DFT results

Formula	Case	Method	Remark	Result
cleavage of HCO* into CO* and H* on Al/Cu-terminated η2-CuAl(001) (setting with b shortest and a longest)	-	r2SCAN+rVV10//rev-vdW-DF2	not checked against measurements	ΔrE for separately adsorbed species 0.79 eV
dissociation of adsorbed CH3C(CH)OH into CH3C(CH)O* and H* on Al-terminated NiAl(100)	-	r2SCAN+rVV10//rev-vdW-DF2	not checked against measurements	ΔrE for separately adsorbed species -1.68 eV
dissociation of adsorbed SiBrCH3 into SiCH3* and Br* on Si-terminated Mo5Si3(110)	-	RPBE//rev-vdW-DF2	not checked against measurements	ΔrE for separately adsorbed species -0.41 eV
the reaction cyclo[CCH2CH2CHCHCH2CHCH]* → cyclo[CCH2CH2CHCCH2CHCH]* + H* on Rh(100)	-	rev-vdW-DF2	not checked against measurements	ΔrE for separately adsorbed species -0.23 eV
hexagonal La2O3, clean (0001) surface	etch step *LaBr + *O + HBr(g) → *LaBr-Br + *O-H (HBr splitting its H-Br bond; once the site has reacted with 1 HBr), in-plane cell area of 1.20 nm²	rev-vdW-DF2//r2SCAN+rVV10	not checked against measurements; other bonds change too	net energy change from non-interacting reactants to product at the preferred site among those tested -1.58 eV
the reaction CH2CCHNH* → CH2CCHN* + H* on Al/Cu-terminated θ-CuAl2(101)	-	r2SCAN+rVV10//rev-vdW-DF2	not checked against measurements; the surface itself rearranges	ΔrE for separately adsorbed species 0.26 eV
AlH(CH3)* → AlH* + CH3* on Al-terminated Ni2Al3(10-11)	-	RPBE//rev-vdW-DF2	this method puts whole depositions too far uphill	ΔrE for separately adsorbed species -0.02 eV
dissociation of adsorbed N2H4 into 2 adsorbed NH2 on Ir(211) at an acac precoverage of 1.6 nm⁻²	1.82 nm² cell, acac: acetylacetonate	r2SCAN+rVV10//rev-vdW-DF2	not checked against measurements; the layer rearranges into a higher form than its reference, and a lower one may exist; the layer has a lower arrangement that the search missed; the search may have missed a lower arrangement of the layer	ΔrE for separately adsorbed species -2.29 eV
2×2 Si(111) (adatoms plus rest atoms), clean	etch step ClF3(g) → ClF2 (on 1 Si) + F (on 1 Si) (ClF3 breaking its Cl-F bond), cell area 1.54 nm²	r2SCAN+rVV10	not checked against measurements	ΔE_rxn (separated reactants → product) -6.79 eV
CHCHCHCHC + O → CCHCHCHC + OH reaction with all species adsorbed on Pt(111)	-	RPBE//rev-vdW-DF2	not checked against measurements	ΔrE for separately adsorbed species -0.48 eV
bond-breaking step CH3CH2OH* → CH3CH2O* + hydrogen adatom on molybdenum (110) with a preadsorbed CO density of 10.7 nm⁻²	A = 1.12 nm²	optB88-vdW//rev-vdW-DF2	not checked against measurements	ΔrE for separately adsorbed species -1.00 eV
Ge(111) surface with each topmost Ge atom bonded to one H atom	etch step (*Ge)SiHF2 + HF(g) + H2O(g) → *GeH + H2O(g) + SiHF3(g) (HF breaking the last Si-Ge back bond, with H2O as the proton's relay), in-plane cell area of 1.25 nm²	rev-vdW-DF2//r2SCAN+rVV10	not checked against measurements; other bonds change too	energy of the separated products relative to the separated reactants -1.14 eV; reaction energy ΔEr (free reactants to adsorbed products, desorption excluded) -1.46 eV; energy required to desorb both gaseous products 0.32 eV
reaction Mo((CH3)3CNH)((CH3)3CN)(NH)* → Mo((CH3)3CNH)((CH3)3CN)N* + H* on Mo/N-terminated β-Mo2N(001)	-	RPBE//rev-vdW-DF2	this method puts whole depositions too far uphill	ΔrE for separately adsorbed species -0.06 eV
dissociation of adsorbed SiH2I2 into adsorbed SiHI2 and H on Ni/Si-terminated NiSi(111) with 6.9 preadsorbed Cl atoms per nm²	A = 1.16 nm²	rev-vdW-DF2	not checked against measurements; it may split as it lands; the layer rearranges into a higher form than its reference, and a lower one may exist	ΔrE for separately adsorbed species 0.27 eV
the reaction cyclo[C(C(CH)(CH3))CHCHC(CH3)(O)CHCH]* → cyclo[C(C(CH)(CH3))CCHC(CH3)(O)CHCH]* + H* on Ru(10-11)	-	rev-vdW-DF2	not checked against measurements	ΔrE for separately adsorbed species -0.38 eV
H/4H-SiC(0001) at a coverage of one H on every surface Si site	etch step (*C)Si(OH)3 + H2O(g) → *CH + Si(OH)4(g) (H2O breaking the last Si-C back bond; once the site has reacted with 2 H2O), in-plane cell area of 0.98 nm²	r2SCAN+rVV10	not checked against measurements; may include the relief of strain in an etched pit; on the hexagonally stacked one of this polytype's two terraces	energy of the separated products relative to the separated reactants -2.89 eV; reaction energy ΔEr (free reactants to adsorbed products, desorption excluded) -3.44 eV; desorption energy E_des of the volatile product 0.55 eV
reaction Al(N(CH3)2)2(CH3O)* → Al(N(CH3)2)(CH3O)* + N(CH3)2* on Al-terminated D023-ZrAl3(110)	-	optB88-vdW//rev-vdW-DF2	this method puts whole depositions too far uphill	ΔrE for separately adsorbed species 0.08 eV
amorphous Y2Si2O7	reaction Si-O + NH3 → Si-NH2 + H-O of one molecule with one Si-O bond, at one 1.67 Å bond picked as typical, with the attacked Si bonded to 4 O, and the leaving O to 2 Si at an angle of 123° to the bond	r2SCAN on r2SCAN+rVV10 geometries	the same calculation in r2SCAN+rVV10 missed its lab check on reaction energies; a learned potential made the glass; other bonds change too; the search is unsure in glasses with a metal	energy change on reaction, starting from the free gas and the gas-free glass (negative when favoured) 1.53 eV
α-cristobalite SiO2(101) with 4.9 single silanols per nm²	reaction O-AlMe2* + MeNH2 → O-AlMe(NHMe)* + CH4 (co-reactant's ligand exchange; following O-H* + AlMe3 → O-AlMe2* + CH4; the grafted Al is bonded to one O and one OH of the surface), 1.63 nm² cell	HSE06-D3(BJ)//r2SCAN+rVV10 with a ωB97M-V cluster correction	not checked against measurements	energy of reaction with all products still adsorbed, relative to the isolated reactants -0.53 eV
otherwise H-covered Ge(001)-2×1	reaction F* + H* → HF(g) (recombinative desorption) at facing atoms of two dimer rows (Ge-F and Sn-H), 2.56 nm² cell	r2SCAN+rVV10	not checked against measurements; a state with two lone dangling bonds may have a lower, spin-polarized form	reaction energy to the separated products 1.74 eV; E_rxn, adsorbed final state, no desorption 1.44 eV; desorption energy E_des (gaseous product) 0.31 eV
non-crystalline MgSiO3	reaction Si-O + HBr → Si-Br + H-O of one molecule with one Si-O bond, mean of representative bonds, n = 3	r2SCAN+rVV10	this method missed its lab check on reaction energies; a learned potential made the glass; the search is unsure in glasses with a metal; many such bonds gave no path; at some sites the attacked bond doesn't fully break; at some sites it includes a lasting rearrangement of the glass	energy change on reaction, starting from the free gas and the gas-free glass (negative when favoured) 1.37 eV
LiF(100)	ligand transfer F* + SiH4 → H* + SiH3F, which hands H to a top Li atom (originally bonded to 5 F), 1.18 nm² cell	rev-vdW-DF2//r2SCAN+rVV10	not checked against measurements; the product has a lower form	net reaction energy including product desorption, relative to the separated reactants 3.26 eV
the reaction Si3H8* → SiH3SiH2* + SiH3* on Si-terminated CoSi2(111) precovered with 6.3 CH2CHCH2 per nm²	1.12 nm² cell	RPBE//rev-vdW-DF2	not checked against measurements; the surface itself rearranges; the layer rearranges into a higher form than its reference, and a lower one may exist; the search may have missed a lower arrangement of the layer	ΔrE for separately adsorbed species 2.35 eV
decomposition of SiCl3I* into SiCl3* and I* over Si/Ti-terminated TiSi2(131) in the C54 phase (lattice constants ordered a < b < c)	-	optB88-vdW//rev-vdW-DF2	not checked against measurements; an adsorbate has partly split	ΔrE for separately adsorbed species -1.23 eV